Calculated properties

amorphous InGaZnO4, O atom (neighbours Ga at 1.89 Å (which has 4 O), Zn at 1.96 Å (4 O), Zn at 1.99 Å (4 O), Zn at 2.00 Å (4 O)), pristine, quenched model 6 by LAK ΔSCF on r²SCAN geometries (remark: not checked against measurements; a learned potential made the glass) => core-level O 1s binding-energy shift (relative to its element's mean in the defect-free film) 0.86 eV